First-principles data

| compound | symmetry | system | theory | remark | result |
|---|---|---|---|---|---|
| Ba4N2HCl | R-3m | constrained to the Sr4N2HCl lattice | r2SCAN | - | frequency of the lowest Γ-point optical mode (negative values denote imaginary frequencies) 37.71 1/cm |
| Nb3N2 | R-3c | - | vdW-DF3-opt2 | - | V/N 12.4 A^3/atom |
| Hf3BN2 | Immm | -2.25% equibiaxial strain in (001) | CHGNet 0.3.0 (machine-learned potential) | without LO-TO splitting | highest optical phonon frequency at Γ 571 1/cm |
| TaSnS3Se | P3m1 | - | rVV10 | - | V/N 22.6 A^3/atom |
| InLuKCsCl6 | R3 | - | PET-MAD-S 1.6 (machine-learned potential) | without LO-TO splitting | highest optical phonon frequency at Γ 261 1/cm |
| In4N3As | P3m1 | -2.4% uniaxial strain along [0001] | SOGGA | - | strain energy per atom 4.717 meV per atom; uniaxial stress (tension positive) -3.299 GPa |
| CdPbSe2 | Pmc2_1 | - | OFR2 | - | electron band mass 0.45 mₑ |
| AlGa2ZnCa | I-4m2 | -1.5% equibiaxial strain in (001) | r2SCAN | - | electronic density of states near the Fermi level (within about 0.2 eV) 0.177 states/eV per atom; strain energy per atom 4.140 meV per atom; average of the two in-plane principal stresses (tension taken as positive) -2.369 GPa |